Calculated properties

Crystal	Symmetry	Theory	Length of lattice vector a [Å]	c-axis length [Å]
PtSeTe	P3m1	PBEsol	3.913	4.953